DFT results

According to PBEsol, Ga<sub>Al</sub> (site 4 of 4) in CaMg<sub>3</sub>Al<sub>8</sub> [P3m1, trigonal] (sublattice concentration 1/24) has a density of states within about 0.4 eV of the Fermi level of 0.434 states/eV per atom.